First-principles data

hexagonal hafnium (Hf) in P6_3/mmc, hexagonal, interstitial nickel diffusion by r²SCAN (remark: not checked against measurements; a lower path may be missing) -> formation energy of the highest transition state for Ni migration, referenced to bulk Ni 1.52 eV
Ti in P63/mmc, Pd migration by the interstitial mechanism by RPBE on r2SCAN geometries (remark: not checked against measurements; a lower path may be missing) -> formation energy of the highest transition state for Pd migration, referenced to bulk Pd 1.65 eV